First-principles data

crystal, space group, system, functional, result
lithium aluminum disulfide, I-42d, -, HSE06, computed smallest direct gap 4.602 eV; hole mass (harmonic mean over directions) 0.709 m_e; shear modulus (Hill average) 24.56 GPa; Young's modulus (Hill average) 63.17 GPa; elastic constant C11 71.55 GPa; elastic constant C12 30.34 GPa
HRhS2, Pmn2_1, (010)-plane biaxial strain: +0.8%, r2SCAN+D3(BJ), volume 15.7 Å³/atom
Cu3NbS4, P-43m, on the lattice of Cu3VS4, PBEsol, hole mass (harmonic mean over directions) 0.710 m_e
LaCuAuSn2, I-4m2, -, r2SCAN, density 9.094 g/cm³; mean distance to the nearest neighbour 2.841 Å; lattice constant a 4.555 Å; lattice constant c 11.21 Å; mean distance from the Sn site to its 5 nearest neighbours 2.700 Å